## Al1 Lu1 Pd1 [#62], -1.5% uniaxial strain parallel to [001]
HISS results
atomic volume: 19.0 Å³ per atom